Task: estimate the HSE06 result for Sc5Co4Pd (P4/mmm).
Answer: theoretical band gap 0.00 eV

Q: What does HSE06 give for a (10$\bar{1}$0)-oriented surface of hexagonal Sr$_{6}$ZnBi$_{2}$ (P$\bar{6}$2m) (film thickness 22.9 Å)?
A: The theoretical band gap is 0.00 eV.